Calculated properties

ordered In₀.₂₅Ga₀.₇₅P₀.₂₅As₀.₇₅ (Amm2, No. 38) by DFT-PBEsol => lowest optical-branch frequency at the BZ center (negative for an imaginary mode) 41.96 cm-1, orientation-averaged phonon thermal conductivity at 300 K 16.41 W/(m·K), average lattice thermal conductivity of the isotopically pure crystal at 300 K 16.54 W/(m·K)
Na₄BaP₂ (R3̄m, No. 166) by PET-MAD-S 1.6 (machine-learned potential) => lowest optical-branch frequency at the BZ center (negative for an imaginary mode) 67.35 cm-1
InGaSe₂Te (Cm, No. 8), -2.25% biaxial strain in the (001) plane, other dimensions held by rVV10 => lowest optical-branch frequency at the BZ center (negative for an imaginary mode) 10.18 cm-1
Li2CuGaF6 (C2/m) by SevenNet-l3i5 (machine-learned potential) => lowest optical-branch frequency at the BZ center (negative for an imaginary mode) -45.08 cm-1
Pd₅Pb (R32, No. 155) by DFT-PBEsol => lowest optical-branch frequency at the BZ center (negative for an imaginary mode) 68.22 cm-1
SnC (P4₂/mnm, No. 136), +1% uniaxial strain along [001], other dimensions held by r²SCAN+D3(BJ)-ATM => lowest optical-branch frequency at the BZ center (negative for an imaginary mode) 49.18 cm-1
SnHfSi₂O₇ (C2, No. 5) by DFT (r2SCAN) => lowest optical-branch frequency at the BZ center (negative for an imaginary mode) 45.11 cm-1, relative permittivity εr (electronic contribution, averaged over directions) 3.822, direction-averaged n(0) 1.955
ordered Ga₀.₅Al₀.₅As₀.₅Sb₀.₅ (Pmc2₁, No. 26) by DFT (r2SCAN) => lowest optical-branch frequency at the BZ center (negative for an imaginary mode) 54.32 cm-1